{"compound": "ottemannite Sn2S3", "method": "r²SCAN+rVV10", "ΔEf [eV atom⁻¹]": -0.53, "observed": "formation enthalpy -0.54639 eV/atom (298 K)"}
{"compound": "U3Pb2O11", "space_group": "Cm, no. 8", "method": "r²SCAN", "ΔEf [eV atom⁻¹]": -2.82}